Computed values

formula; symmetry; theory; remark; result
Ca₂B₂O₅; No. 14; r²SCAN; -; C46 -9.2 GPa
Na3LiZr2Se6; C2/m; r²SCAN; -; bulk elastic modulus 41 GPa
FeCuLa₂O₆; No. 148; r2SCAN+U; -; enthalpy of formation -2.57 eV atom⁻¹
CaPdAu3; Cmcm; r²SCAN; elastically unstable; "C44 -36.4 GPa; C55 22.7 GPa; C66 27.6 GPa"
MoRuSi; Pnma; r²SCAN; -; "4d-projected local density of states at the Fermi level per eV per molybdenum atom 0.88; 4d-projected local density of states at the Fermi level per eV per ruthenium atom 0.47; 3p-projected local density of states at the Fermi level per eV per silicon atom 0.076"
GaNb₄C₂Sb; No. 187; r²SCAN; -; "mean Bader charge on niobium atoms 1.32 e; mean Bader charge on gallium atoms -0.73 e; mean Bader charge on carbon atoms -1.88 e; mean Bader charge on antimony atoms -0.78 e"
RbF·2H₂O; No. 26; r2SCAN+rVV10; -; "F 2p orbital occupancy per atom 5.7; normalized first moment of the occupied F 2p projected density of states about the VBM -1.49 eV"
Au₆Ba₁₂Sb; No. 204; r²SCAN; -; cell volume per atom 40.8 Å3/atom